a search for hops corrected in HSE06 (with a learned potential, which alone relaxed some or all structures) gives CaGeO3 perovskite (Pnma) (ion: Cu, by: interstitial, directions: 1) a HSE06 migration barrier of interstitial Cu along the lowest-energy path of 0.594 eV.